Calculated properties

[ωB97M(2) with measured sublimation enthalpies and rev-vdW-DF2's formation energy of the solid] overall reaction TiBr4(g) + 4 SiH2Cl2(g) = TiSi2(s) + 2 SiBr2(g) + 8 HCl(g) (remark: the same calculation in ωB97M-V missed its lab check): reaction enthalpy at 298 K = 8.49 eV
[CCSD(T) with measured sublimation enthalpies and rev-vdW-DF2's formation energy of the solid] reaction 2 Ru(EtCp)2(g) + 3 SiH4(g) → Ru2Si3(s) + 8/3 cyclo[C(CHCH3)CHCHCHCH](g) + 8/3 C2H4(g) + 4 CH4(g): reaction enthalpy at 298 K = -2.59 eV